DFT results

Calculations on the etch step (*Si)GeCl3 + H2O(g) → *SiH + GeCl3(OH)(g) (H2O breaking the last Ge-Si back bond) on Si(111), with one H on each top Si atom (1.15 nm² cell) with transition-state theory on HSE06-D3(BJ)//r2SCAN+rVV10 with a ωB97M-V cluster correction (remark: r2SCAN+rVV10 missed its lab check on barriers) yield a base-10 logarithm of the reaction rate in s⁻¹ per unoccupied site, starting from the gaseous reactant at 1 Torr and 25 °C of -37.6, a base-10 logarithm of the reaction rate in s⁻¹ per unoccupied site, starting from the gaseous reactant at 1 Torr and 250 °C of -20.3, a base-10 logarithm of the reaction rate in s⁻¹ per unoccupied site, starting from the gaseous reactant at 1 Torr and 600 °C of -10.9, a log₁₀[k(25 °C)/s⁻¹] for reaction from the adsorbed complex of -32.0 and a log₁₀[k(250 °C)/s⁻¹] for reaction from the adsorbed complex of -13.5. With transition-state theory on RPBE//r2SCAN+rVV10, we obtain for the reaction PH3(g) → PH2* + H* (dissociative adsorption; PH2 goes to the Si atom and H to the Sn atom) at the two atoms of one dimer (bare Si and bare Sn) on clean Si(001)-2×1 (2.36 nm² cell) (remark: r2SCAN+rVV10 missed its lab check on barriers) a log₁₀ of the rate of crossing the barrier from the gas, per free site, in s⁻¹, at p = 1 Torr and T = 400 °C of -0.4, a log₁₀ of the rate of crossing the barrier from the gas, per free site, in s⁻¹, at p = 1 Torr and T = 600 °C of 0.2, a log₁₀ of the rate of crossing the barrier from the gas, per free site, in s⁻¹, at p = 1 Torr and T = 800 °C of 0.6, a log₁₀ of the rate of crossing the barrier from the gas, per free site, in s⁻¹, at p = 1 Torr and T = 1000 °C of 1.0, a lg(k/s⁻¹), adsorbed state → TS, at 400 °C of 4.9 and a lg(k/s⁻¹), adsorbed state → TS, at 600 °C of 6.7. Calculations on the ligand transfer F* + SiCl3(CH3) → Cl* + SiFCl2(CH3), which hands Cl to a top Al atom (originally bonded to 3 O and 3 F) on fluorinated α-Al₂O₃ (0001) surface with an F coverage of 15.3 nm⁻² (A = 1.37 nm² per surface cell) with transition-state theory on rev-vdW-DF2//r2SCAN+rVV10 (remark: r2SCAN+rVV10 missed its lab check on barriers; a higher saddle may lie on the way; a surface atom is also pulled from its site) yield a log10 of the rate per vacant site in s⁻¹ for barrier crossing from the gas phase, 1 Torr and 150 °C of -28.8, a log10 of the rate per vacant site in s⁻¹ for barrier crossing from the gas phase, 1 Torr and 250 °C of -23.0, a log10 of the rate per vacant site in s⁻¹ for barrier crossing from the gas phase, 1 Torr and 350 °C of -19.0, a log10 of the rate coefficient in s⁻¹ for crossing the activation barrier from the adsorbed state, 150 °C of -20.3, a log10 of the rate coefficient in s⁻¹ for crossing the activation barrier from the adsorbed state, 250 °C of -14.0 and a log10 of the rate coefficient in s⁻¹ for crossing the activation barrier from the adsorbed state, 350 °C of -9.8. With transition-state theory on r2SCAN+rVV10, we obtain for the reaction Si2H6(g) → SiH3* + SiH3* (dissociative adsorption) at the two atoms of one dimer (bare Si and bare Si) on H-precovered Si₀.₅Ge₀.₅(001)-(2×1), reaction site excepted (lateral cell area of 2.46 nm²) (remark: this method missed its lab check on barriers; one random arrangement of the alloy) a log₁₀ of the rate of crossing the barrier from the gas, per free site, in s⁻¹, at p = 1 Torr and T = 400 °C of 1.0, a log₁₀ of the rate of crossing the barrier from the gas, per free site, in s⁻¹, at p = 1 Torr and T = 600 °C of 1.2, a log₁₀ of the rate of crossing the barrier from the gas, per free site, in s⁻¹, at p = 1 Torr and T = 800 °C of 1.4, a log₁₀ of the rate of crossing the barrier from the gas, per free site, in s⁻¹, at p = 1 Torr and T = 1000 °C of 1.6, a lg(k/s⁻¹), adsorbed state → TS, at 400 °C of 8.7 and a lg(k/s⁻¹), adsorbed state → TS, at 600 °C of 9.5. Calculations on the etch step *TiF2 + HCl(g) → *TiF2-Cl + H (on 1 O) (HCl splitting its H-Cl bond) on fluorinated rutile TiO₂(110) (5.2 terminal F/nm², 5.2 bridging F/nm²) (starting coordination of one Ti at the site: 4 O at 1.86, 1.90, 1.90, 2.02 Å + 2 F at 1.97, 1.97 Å, A_cell = 1.15 nm²) with transition-state theory on HSE06-D3(BJ)//r2SCAN+rVV10 (remark: not checked against measurements; a lower path may exist; a surface atom is also pulled from its site; sensitive to the slab's thickness; the surface is metastable, as it has a lower form) yield a log10 of the rate per vacant site in s⁻¹ for barrier crossing from the gas phase, 1 Torr and 25 °C of -18.8, a log10 of the rate per vacant site in s⁻¹ for barrier crossing from the gas phase, 1 Torr and 250 °C of -9.9, a log10 of the rate per vacant site in s⁻¹ for barrier crossing from the gas phase, 1 Torr and 600 °C of -5.1, a log10 of the rate coefficient in s⁻¹ for crossing the activation barrier from the adsorbed state, 25 °C of -13.6 and a log10 of the rate coefficient in s⁻¹ for crossing the activation barrier from the adsorbed state, 250 °C of -3.2. Calculations on the ligand transfer F* + SiCl4 → Cl* + SiFCl3, which hands Cl to a top Y atom (originally bonded to 8 F) on (010) facet of YF₃ (A = 1.66 nm² per surface cell) with transition-state theory on r2SCAN+rVV10 (remark: this method missed its lab check on barriers) yield a log10 of the rate per vacant site in s⁻¹ for barrier crossing from the gas phase, 1 Torr and 150 °C of -2.5, a log10 of the rate per vacant site in s⁻¹ for barrier crossing from the gas phase, 1 Torr and 250 °C of -1.8, a log10 of the rate per vacant site in s⁻¹ for barrier crossing from the gas phase, 1 Torr and 350 °C of -1.4, a log10 of the rate coefficient in s⁻¹ for crossing the activation barrier from the adsorbed state, 150 °C of 2.9, a log10 of the rate coefficient in s⁻¹ for crossing the activation barrier from the adsorbed state, 250 °C of 4.6 and a log10 of the rate coefficient in s⁻¹ for crossing the activation barrier from the adsorbed state, 350 °C of 5.8. With transition-state theory on r2SCAN+rVV10, we obtain for the reaction SiH2Cl2(g) → SiHCl2* + H* (dissociative adsorption) at the two atoms of one dimer (bare Ge and bare Ge) on bare germanium (001) wafer surface, 2×1 reconstructed (lateral cell area of 2.56 nm²) (remark: this method missed its lab check on barriers) a log₁₀ of the rate of crossing the barrier from the gas, per free site, in s⁻¹, at p = 1 Torr and T = 300 °C of 0.3, a log₁₀ of the rate of crossing the barrier from the gas, per free site, in s⁻¹, at p = 1 Torr and T = 400 °C of 0.5, a log₁₀ of the rate of crossing the barrier from the gas, per free site, in s⁻¹, at p = 1 Torr and T = 500 °C of 0.6, a lg(k/s⁻¹), adsorbed state → TS, at 300 °C of 7.7, a lg(k/s⁻¹), adsorbed state → TS, at 400 °C of 8.2 and a lg(k/s⁻¹), adsorbed state → TS, at 500 °C of 8.7. Calculations on the etch step (*O)SiF3 + PF5(g) → *OPF4 + SiF4(g) (PF5 breaking the last Si-O back bond; once the site has reacted with 2 HF) on a-SiO₂ surface with OH coverage of 4.1 nm⁻² (Si site with initial Si-F bond lengths of 1.56, 1.57 and 1.57 Å and Si-O of 1.60 Å, cleavage of the 1.60 Å bond, 1.45 nm² surface cell) with transition-state theory on rev-vdW-DF2//r2SCAN+rVV10 (remark: r2SCAN+rVV10 missed its lab check on barriers; one patch of a glass that a learned potential made; one site of one small amorphous model; the surface is metastable, as it has a lower form) yield a base-10 logarithm of the reaction rate in s⁻¹ per unoccupied site, starting from the gaseous reactant at 1 Torr and 25 °C of -17.5, a base-10 logarithm of the reaction rate in s⁻¹ per unoccupied site, starting from the gaseous reactant at 1 Torr and 250 °C of -10.2, a base-10 logarithm of the reaction rate in s⁻¹ per unoccupied site, starting from the gaseous reactant at 1 Torr and 600 °C of -6.2, a log₁₀[k(25 °C)/s⁻¹] for reaction from the adsorbed complex of -11.0, a log₁₀[k(250 °C)/s⁻¹] for reaction from the adsorbed complex of -1.6 and a log₁₀[k(600 °C)/s⁻¹] for reaction from the adsorbed complex of 3.3. With transition-state theory on HSE06-D3(BJ)//r2SCAN+rVV10, we obtain for the reaction GeH4(g) → GeH3* + H* (dissociative adsorption; GeH3 goes to the Ga rest atom and H to the Ga adatom) at an adatom and the nearest rest atom (bare Ga and bare Ga) on GaN (0001) surface, 2×2, Ga adatoms, otherwise adsorbate-free (lateral cell area of 1.05 nm²) (remark: r2SCAN+rVV10 missed its lab check on barriers) a log₁₀ of the rate of crossing the barrier from the gas, per free site, in s⁻¹, at p = 1 Torr and T = 700 °C of 4.0, a log₁₀ of the rate of crossing the barrier from the gas, per free site, in s⁻¹, at p = 1 Torr and T = 900 °C of 4.0, a log₁₀ of the rate of crossing the barrier from the gas, per free site, in s⁻¹, at p = 1 Torr and T = 1100 °C of 4.1, a lg(k/s⁻¹), adsorbed state → TS, at 700 °C of 10.0, a lg(k/s⁻¹), adsorbed state → TS, at 900 °C of 10.5 and a lg(k/s⁻¹), adsorbed state → TS, at 1100 °C of 10.8. With transition-state theory on ωB97M-V//r2SCAN+rVV10, we obtain for the reaction Al(CH3)3(g) + H* → Al(CH3)2* + CH4(g) (exchange with a surface group; the molecule's C atom bonds to the surface group's H atom, and the rest of the molecule stays on the surface) at a surface N atom on H-covered AlN(000-1) (H on three top atoms in four, 1.00 nm² cell) (remark: not checked against measurements) a log₁₀ of the rate of crossing the barrier from the gas, per free site, in s⁻¹, at p = 1 Torr and T = 1100 °C of 2.2, a log₁₀ of the rate of crossing the barrier from the gas, per free site, in s⁻¹, at p = 1 Torr and T = 1350 °C of 1.8, a log₁₀ of the rate of crossing the barrier from the gas, per free site, in s⁻¹, at p = 1 Torr and T = 1600 °C of 1.6, a lg(k/s⁻¹), adsorbed state → TS, at 1100 °C of 8.2, a lg(k/s⁻¹), adsorbed state → TS, at 1350 °C of 9.1 and a lg(k/s⁻¹), adsorbed state → TS, at 1600 °C of 9.7. Calculations on the etch step (*N)2(*NH)SiF + H2(g) → (*N)2SiHF···*NH2 (H2 adding across the Si-N back bond (to *NH)) on β-Si₃N₄(0001) terminated with 6.0 NH₂/nm² and 6.0 NH/nm² (A = 1.50 nm² per surface cell) with transition-state theory on HSE06-D3(BJ)//r2SCAN+rVV10 (remark: r2SCAN+rVV10 missed its lab check on barriers) yield a log10 of the rate per vacant site in s⁻¹ for barrier crossing from the gas phase, 1 Torr and 25 °C of -40.1, a log10 of the rate per vacant site in s⁻¹ for barrier crossing from the gas phase, 1 Torr and 250 °C of -21.3 and a log10 of the rate per vacant site in s⁻¹ for barrier crossing from the gas phase, 1 Torr and 600 °C of -11.3. With transition-state theory on ωB97M-V//r2SCAN+rVV10, we obtain for the ligand transfer O* + SOCl2 → O-SOCl* + Cl*, which hands Cl to a top Mo atom (originally bonded to 6 O) on adsorbate-free α-MoO₃(010) (A = 1.29 nm² per surface cell) (remark: not checked against measurements; a lower path may exist; the slab may be too thin) a log10 of the rate per vacant site in s⁻¹ for barrier crossing from the gas phase, 1 Torr and 150 °C of -23.2, a log10 of the rate per vacant site in s⁻¹ for barrier crossing from the gas phase, 1 Torr and 250 °C of -18.7, a log10 of the rate per vacant site in s⁻¹ for barrier crossing from the gas phase, 1 Torr and 350 °C of -15.6, a log10 of the rate coefficient in s⁻¹ for crossing the activation barrier from the adsorbed state, 150 °C of -14.7, a log10 of the rate coefficient in s⁻¹ for crossing the activation barrier from the adsorbed state, 250 °C of -9.7 and a log10 of the rate coefficient in s⁻¹ for crossing the activation barrier from the adsorbed state, 350 °C of -6.3. Calculations on the reaction SiH4(g) + Cl* → H* + SiH3Cl(g) (exchange with a surface group; the two bonds swap partners) at a surface Si atom on Cl-covered pseudomorphic Si₀.₇₅Ge₀.₂₅(001)-2×1 with the in-plane lattice of Si, film strain −1.0% (lateral cell area of 2.36 nm²) with transition-state theory on r2SCAN+rVV10 (remark: not checked against measurements; one random arrangement of the alloy) yield a log₁₀ of the rate of crossing the barrier from the gas, per free site, in s⁻¹, at p = 1 Torr and T = 400 °C of -8.2, a log₁₀ of the rate of crossing the barrier from the gas, per free site, in s⁻¹, at p = 1 Torr and T = 600 °C of -5.6, a log₁₀ of the rate of crossing the barrier from the gas, per free site, in s⁻¹, at p = 1 Torr and T = 800 °C of -3.9 and a log₁₀ of the rate of crossing the barrier from the gas, per free site, in s⁻¹, at p = 1 Torr and T = 1000 °C of -2.7. With transition-state theory on ωB97M-V//r2SCAN+rVV10 with a CCSD(T) cluster correction, we obtain for the reaction CH3(g) + H* → CH4(g) (abstraction by a radical) at a surface Si atom on H-covered 4H-SiC(0001) (lateral cell area of 0.98 nm²) (remark: r2SCAN+rVV10 missed its lab check on barriers) a log₁₀ of the rate of crossing the barrier from the gas, per free site, in s⁻¹, at p = 1 Torr and T = 1100 °C of 3.6, a log₁₀ of the rate of crossing the barrier from the gas, per free site, in s⁻¹, at p = 1 Torr and T = 1350 °C of 3.8 and a log₁₀ of the rate of crossing the barrier from the gas, per free site, in s⁻¹, at p = 1 Torr and T = 1600 °C of 4.0. With transition-state theory on r2SCAN+rVV10, we obtain for the reaction H2S(g) → SH* + H* (dissociative adsorption; SH goes to the In atom and H to the P atom) at the two atoms of one dimer (bare In and bare P) on clean InP(001)-(2×4) with surface heterodimers (lateral cell area of 2.77 nm²) (remark: this method missed its lab check on barriers) a log₁₀ of the rate of crossing the barrier from the gas, per free site, in s⁻¹, at p = 1 Torr and T = 400 °C of 4.4, a log₁₀ of the rate of crossing the barrier from the gas, per free site, in s⁻¹, at p = 1 Torr and T = 550 °C of 4.1, a log₁₀ of the rate of crossing the barrier from the gas, per free site, in s⁻¹, at p = 1 Torr and T = 700 °C of 4.0, a lg(k/s⁻¹), adsorbed state → TS, at 400 °C of 10.0, a lg(k/s⁻¹), adsorbed state → TS, at 550 °C of 10.3 and a lg(k/s⁻¹), adsorbed state → TS, at 700 °C of 10.5. With transition-state theory on r2SCAN+rVV10, we obtain for the reaction GeH4(g) → GeH3* + H* (dissociative adsorption) at the two atoms of one dimer (bare Si and bare Si) on clean Si(001)-2×1 with a single P atom at the nearest non-bonded equivalent surface site (lateral cell area of 2.36 nm²) (remark: this method missed its lab check on barriers) a log₁₀ of the rate of crossing the barrier from the gas, per free site, in s⁻¹, at p = 1 Torr and T = 400 °C of 3.0, a log₁₀ of the rate of crossing the barrier from the gas, per free site, in s⁻¹, at p = 1 Torr and T = 600 °C of 3.0, a log₁₀ of the rate of crossing the barrier from the gas, per free site, in s⁻¹, at p = 1 Torr and T = 800 °C of 3.0, a log₁₀ of the rate of crossing the barrier from the gas, per free site, in s⁻¹, at p = 1 Torr and T = 1000 °C of 3.1, a lg(k/s⁻¹), adsorbed state → TS, at 400 °C of 9.9 and a lg(k/s⁻¹), adsorbed state → TS, at 600 °C of 10.4.